{"compound": "MnFePtNi₅", "space_group": "P4/mmm, tetragonal", "system": "-1.5% (100) biaxial strain, out-of-plane dimension fixed", "method": "DFT (PBEsol)", "remark": "doubtful", "energy relative to the unstrained cell [meV/atom]": 8.765}
{"compound": "Ti₂Pt₃S₂Se₈", "space_group": "P3̄m1, trigonal", "method": "PBE+D3(BJ)", "volume [Å³ per atom]": 20.2}
{"compound": "zinc-blende Si₀.₅Ge₀.₅", "space_group": "F4̄3m, cubic", "method": "DFT (PBE)", "energy of formation [eV per atom]": 0.03}
{"compound": "Ni₄TiSiO₈", "space_group": "F4̄3m, cubic", "method": "vdW-DF2", "largest spin moment on one atom [μB]": 1.554}
{"compound": "GaWN2", "space_group": "P63/mmc", "method": "DFT (PBEsol)", "volume [Å³ per atom]": 10.6}
{"compound": "LaIrIn₅", "space_group": "P4/mmm, tetragonal", "system": "ε_biax = +1.6% in the (001) plane", "method": "LDA (VWN)+SOC", "density of states within about 0.2 eV of the Fermi level [states/eV per atom]": 0.349}
{"compound": "La₂FeSnS₆", "space_group": "Fm3̄m, cubic", "method": "DFT (PBEsol)", "density of states within about 0.2 eV of the Fermi level [states/eV per atom]": 0.602, "spin polarisation near the Fermi level [%]": -81.32, "largest spin moment on one atom [μB]": 1.460}
{"compound": "ordered MoSe₀.₇₅Te₁.₂₅", "space_group": "Pm, monoclinic", "system": "ε_biax = -2% in the (001) plane", "method": "GLLB-SC", "remark": "doubtful", "mean electron mass [electron masses]": 0.47}
{"compound": "ordered ZnS₀.₇₅Se₀.₂₅", "space_group": "P3m1, trigonal", "system": "uniaxial [112̄0] strain of +1%", "method": "Stillinger-Weber (force field)", "energy relative to the unstrained cell [meV/atom]": 0.495, "uniaxial stress, positive in tension [GPa]": 0.797}
{"compound": "VReIrPt", "space_group": "Pmm2, orthorhombic", "system": "ε_biax = -4.5% in the (001) plane", "method": "DFT (PBE)", "density of states within about 0.2 eV of the Fermi level [states/eV per atom]": 0.595, "mean Fermi velocity [10⁵ m/s]": 4.295, "energy relative to the unstrained cell [meV/atom]": 134.8, "mean in-plane stress, positive in tension [GPa]": -35.54}
{"compound": "HfTaNb₂C₄", "space_group": "P6̄m2, hexagonal", "system": "uniaxial [0001] strain of -2.25%", "method": "SevenNet-0 (machine-learned potential)", "energy relative to the unstrained cell [meV/atom]": 12.96, "uniaxial stress, positive in tension [GPa]": -13.99}
{"compound": "Pt₃S₂Se₄", "space_group": "P3̄m1, trigonal", "method": "PBE+D3(BJ)", "energy of formation [eV per atom]": -0.39}
{"compound": "ordered HgSe₀.₅Te₀.₅", "space_group": "P3m1, trigonal", "method": "DFT-LDA", "energy of formation [eV per atom]": -0.15}
{"compound": "TiNbSi₂", "space_group": "Immm, orthorhombic", "method": "DFT (PBEsol)", "bulk modulus [GPa]": 159}
{"compound": "SnZnO₂", "space_group": "P4mm, tetragonal", "method": "PBE+D3(BJ)", "remark": "doubtful: the cell is unstable against strain in DFT", "elastic constant C11 [GPa]": 90.57, "elastic constant C12 [GPa]": 84.04, "elastic constant C13 [GPa]": 9.21, "elastic constant C33 [GPa]": 20.13, "elastic constant C44 [GPa]": -5.25}
{"compound": "rock-salt ScSe", "space_group": "Fm-3m", "method": "DFT (PBE)", "elastic Debye temperature [K]": 337.9}